DFT results

According to harmonic transition-state theory on r2SCAN+rVV10//rev-vdW-DF2, the reaction CH3CHCH2* → CH2CHCH2* + H* on Ir(211) precovered with 7.3 CO per nm² (1.09 nm² cell) (remark: the same calculation in rev-vdW-DF2 missed its lab check on clean surfaces' barriers; the layer rearranges into a higher form than its reference, and a lower one may exist; the layer rearranges into a lower form than its reference; the layer has a lower arrangement that the search missed; the barrier may be too high, as the path starts above the reactants' lowest state) has a log10 of the site-normalized backward rate constant in s⁻¹ at unit coverages, 300 °C of 6.5.